Computed values

| Crystal | Symmetry | System | Theory | Result |
|---|---|---|---|---|
| SrSn5 | P6/mmm | on the lattice of SrIn5 | DFT (r2SCAN) | mean density of states in a window of roughly ±0.2 eV centred on E_F 0.443 states/eV per atom |
| TiMoTaSe6 | P3m1 | - | optB88-vdW | mean density of states in a window of roughly ±0.2 eV centred on E_F 0.463 states/eV per atom |
| Zr6Al2P | P-62m | - | hybrid DFT (HSE06) | mean density of states in a window of roughly ±0.2 eV centred on E_F 0.513 states/eV per atom |
| TiZnAl | P-6m2 | fixed TiZnGa cell | DFT (r2SCAN) | mean density of states in a window of roughly ±0.2 eV centred on E_F 0.416 states/eV per atom; average electron speed at the Fermi level 3.832 10⁵ m/s; orientationally averaged unscreened plasma frequency 3.432 eV; free-carrier plasma energy in the ab plane 2.179 eV; free-carrier plasma energy in the c direction 5.082 eV; direction-averaged ρλ 17.95 10⁻¹⁶ Ω m² |
| AgNi2Ga | P4/mmm | - | DFT (PBEsol) | mean density of states in a window of roughly ±0.2 eV centred on E_F 0.334 states/eV per atom |
| PdCuAsO | P4/nmm | - | OFR2 | mean density of states in a window of roughly ±0.2 eV centred on E_F 0.530 states/eV per atom |
| RhB2 | Pmmn | - | hybrid DFT (HSE06) | mean density of states in a window of roughly ±0.2 eV centred on E_F 0.337 states/eV per atom |
| Hf2WAl3 | R-3m | +3% uniaxial deformation along [0001], cell otherwise fixed | r²SCAN+SOC | mean density of states in a window of roughly ±0.2 eV centred on E_F 0.584 states/eV per atom; strain energy 13.36 meV per atom; applied uniaxial stress (σ > 0 for tension) 7.963 GPa |